DFT results

compound & symmetry & case & theory & remark & result & lab value \\
\hline
amorphous Al$_2$O$_3$ with 7.2 OH/nm² & - & reaction C4H4N* + H* → pyrrole at a full inhibitor layer of pyrrole (bound by pyrrole + OH* → C4H4N* + H2O; 2.7 per nm²), 1.11 nm² cell & transition-state theory on rev-vdW-DF2//r2SCAN+rVV10 & r2SCAN+rVV10 missed its lab check on layers' densities and losses; one patch of a glass that a learned potential made; the slab has a lower form & log10 of the net rate per site in s⁻¹ at 150 °C, ignoring competing reactions 7.6; log10 of the net rate per site in s⁻¹ at 250 °C, ignoring competing reactions 8.7; log10 of the net rate per site in s⁻¹ at 350 °C, ignoring competing reactions 9.4; log10 of the net rate per site in s⁻¹ at 450 °C, ignoring competing reactions 9.9 & - \\
NH$_2$- and H-covered GaN(10-10), each outermost Ga bearing one NH$_2$ and each outermost N one H & - & reaction N-H* + SiMe3(NMe2) → N-SiMe3* + HNMe2 (first ligand exchange), 0.99 nm² cell & RPBE//r2SCAN+rVV10 & r2SCAN+rVV10 missed its lab check on barriers & energy barrier measured from the adsorbed state 2.15 eV; E$_{TS}$ relative to separated reactants 2.53 eV; backward barrier from the adsorbed products 1.92 eV; max(E$_j$ − E$_i$) over all states i and later states j of the reaction path, including the desorbed state 2.53 eV & - \\
beta-Si3N4 & P63/m & B on Si's site, charge -1, Cs symmetry, local vibrational mode: the 3rd highest of 3, mostly of atoms other than the defect's B, in a phonon gap & DFT-r2SCAN & its lab check passed, but had no case like this; may lie within the host's longitudinal optical band & harm. freq. 775 cm-1 & - \\
monoclinic molybdenum(IV) oxide & P2$_1$/c, #14 & - & r2SCAN+rVV10//rev-vdW-DF2 & not checked against measurements & heat of formation -2.16 eV/atom & formation enthalpy -589 kJ/mol (monoclinic) \\
bare Mo(110) & - & reaction NMe2* + H* → HNMe2 (ligand's removal by adsorbed hydrogen; following HNMe2 → NMe2* + H*), 1.12 nm² cell & RPBE//r2SCAN+rVV10 & not checked against measurements; its electronic state is in doubt & ΔE(ads. products), pre-desorption reaction energy 0.51 eV; desorption energy of the gaseous product 0.47 eV & - \\
reactant complex of the gas-phase abstraction Ru(C2H5)Cp(CO)2 + NH2 → Ru(CH3CH)Cp(CO)2 + NH3 & - & doublet & r2SCAN-D4//ωB97X-D3(BJ) & not checked against measurements & 298 K enthalpy referenced to the isolated reactants -10.8 kJ mol⁻¹ & - \\
hydroxylated monoclinic HfO2(-111), with 2.3 terminal OH and 2.3 bridging OH per nm² & - & reaction O-H* + HfCl4 → O-HfCl3* + HCl, 1.31 nm² cell, gas at 10 Pa & transition-state theory on optB88-vdW//r2SCAN+rVV10 & not checked against measurements; with estimated vibrations & Arrhenius activation energy for product desorption into the gas phase at 250 °C 0.57 eV; base-10 logarithm of the product desorption rate constant in s⁻¹ at 250 °C 10.9 & - \\
Heusler YAu$_2$In & Fm-3m, #225 & - & DFT-r2SCAN & - & a-axis lattice constant 6.952 Å & a = 6.893 Å (Heusler type, 298 K, cubic cell doubled relative to CsCl cell) \\